First-principles data

formula & space group & case & functional & remark & result \\
\hline
BeAgVO4 & I-4 & neutral silver monovacancy, supercell size: 35 atoms & TASK & - & total magnetic moment per cell 1 Bohr magnetons; highest spin moment of any atom 0.149 Bohr magnetons \\
InSnBr3 & R3c & Mn substituting for In, 1 in 6 & GGA-PBEsol & doubtful: the moment doesn't fit the electron count, so bands are partly filled on this k-mesh & calculated max. energy gap near EF 1.121 eV; calculated ε(lowest unoccupied) − ε(highest occupied) 0.000 eV \\
delta-AuSn & - & substitutional chromium on the gold site, 1 in every 16 substituted & GGA-PBEsol & - & substitution energy 1.29 eV \\
La2Cr4Si3GeC2 & I4mm & - & MACE-MPA-0 (machine-learned potential) & - & mean atomic volume 14.9 A^3/atom \\
ordered Cd0.8Hg0.2Se & R3m & (11-20) slab, film thickness 4.3 Å & HSEsol & - & VBM depth below vacuum 6.23 eV \\
Mg2TiAu3 & P4/mmm & - & PET-OMat-S (machine-learned potential) & - & mean atomic volume 17.8 A^3/atom \\
Ti2V2Ir & I4/mmm & - & optPBE-vdW & - & N(E) within ~0.2 eV of EF 1.020 states/eV per atom \\
Rh7Pd & Fm-3m & - & r²SCAN & - & a 7.635 Å \\